Calculated properties

Calculations on Hf3Co2Ag3 [P-62m] with MS-B86bl yield a formation energy of -0.24 eV per atom.
With r²SCAN, we obtain for Cr3FeAl4 [P4/mmm] (remark: not the ground state) a formation energy of -0.16 eV per atom.
With MACE-MPA-0 (machine-learned potential), we obtain for scheelite-type gadolinium(III) arsenate a formation energy of -2.50 eV per atom.
With GGA-PBEsol, we obtain for NaCaIrH6 [P42/mmc] a formation energy of -0.59 eV per atom.
Calculations on perovskite CsCaH3 [Pm-3m] with LAK yield a formation energy of -0.54 eV per atom.
With LDA, we obtain for AgCo2Sn4 [R-3m] a formation energy of -0.02 eV per atom.
With HSE06+D3(BJ), we obtain for W3Se5Te [Cm] (remark: doubtful: it includes the strain energy of another functional's geometry) a formation energy of -0.50 eV per atom.
With vdW-DF3-opt1, we obtain for Y2TeS [R-3m] a formation energy of -1.86 eV per atom.
With MACE-MPA-0 (machine-learned potential), we obtain for BiSb2Te3 [P-3m1] (remark: doubtful: it includes the strain energy of another functional's geometry) a formation energy of -0.17 eV per atom.
Calculations on Cd8SeTe7 [Pmm2] with r²SCAN yield a formation energy of -0.58 eV per atom.
Calculations on ZrPd2Ga [Fm-3m] with MACE-MPA-0 (machine-learned potential) yield a formation energy of -0.73 eV per atom.
With r²SCAN, we obtain for MoFe3Te4 [P-43m] (remark: doubtful) a formation energy of 0.00 eV per atom.
With MACE-MPA-0 (machine-learned potential), we obtain for TiCo2Al5 [I4/mmm] a formation energy of -0.48 eV per atom.
Calculations on Y9Al3SO2 [P-3m1] with r²SCAN yield a formation energy of -1.30 eV per atom.
With r²SCAN, we obtain for Hf3Pt2CoAl3 [P-62m] a formation energy of -0.91 eV per atom.
Calculations on Zr3TiN [Pm-3m] with HSE (remark: doubtful: it includes the strain energy of another functional's geometry) yield a formation energy of -0.76 eV per atom.
With GGA-PBEsol, we obtain for TaPd6Bi [P4/mmm] a formation energy of -0.37 eV per atom.
Calculations on Zr3TaC2 [C2/m] with GGA-PBEsol yield a formation energy of -0.65 eV per atom.
Calculations on ScZr2Ag3Al3 [Amm2] with r²SCAN+SOC (remark: doubtful: it includes the strain energy of another functional's geometry) yield a formation energy of -0.32 eV per atom.
Calculations on Cd2GeSiN4 [I-42m] with RPA@r²SCAN yield a formation energy of -0.22 eV per atom.
With GGA-PBEsol, we obtain for Ba2SrHgO4 [P2/m] a formation energy of -2.10 eV per atom.
With r²SCAN, we obtain for Pb2PdO3 [Immm] a formation energy of -0.91 eV per atom.
With HSE, we obtain for PaAsTe [P4/nmm] (remark: doubtful: it includes the strain energy of another functional's geometry) a formation energy of -0.97 eV per atom.
Calculations on Cu2ZnPbS2Se2 [Fmm2] with BEEF-vdW yield a formation energy of -0.37 eV per atom.
With r²SCAN, we obtain for BaSrSbCl [R3m] a formation energy of -1.86 eV per atom.
Calculations on Ta5W4 [I4/mmm] with GGA-PBEsol yield a formation energy of -0.08 eV per atom.
Calculations on Bi2CuAgO4 [P-6m2] with HSE yield a formation energy of -0.76 eV per atom.
With GGA-PBEsol, we obtain for Sn2SiGeO8 [I-4m2] a formation energy of -1.91 eV per atom.
With HSE, we obtain for Ge3SSe2Te3 [P3m1] (remark: doubtful: it includes the strain energy of another functional's geometry) a formation energy of 0.03 eV per atom.
With HSE, we obtain for InPbGaF6 [P312] (remark: doubtful: it includes the strain energy of another functional's geometry) a formation energy of -2.39 eV per atom.
Calculations on Mg2As2O7 (magnesium diarsenate) [P-1] with rSCAN yield a formation energy of -2.10 eV per atom.
Calculations on Sn6Cd2TeSe7 [I4/mmm] with PET-OMAD-S (machine-learned potential) yield a formation energy of -0.42 eV per atom.